Calculated properties

The (101) face of cupric oxide (CuO) in P4<sub>2</sub>/mmc, no. 131 (5.1-Å-thick slab) was studied in DFT-PBEsol, where its electron work function equals 5.63 eV. Experiment gives CuO (C2/c) a work function of 5.34 eV (photoelectric threshold of semiconductor, surface possibly not fully clean).
The (11-20) surface of Zr2CSn MAX phase in P63/mmc (5.1 Å film) was studied in DFT-PBE, where its electron work function equals 3.29 eV.